Calculated properties

DFT (r2SCAN) run on LaRuZnGa2 (P4/mmm) finished: reflectance (450 nm) = 42 %, reflectance (550 nm) = 43 %, reflectance (633 nm) = 41 %, reflectance (650 nm) = 41 %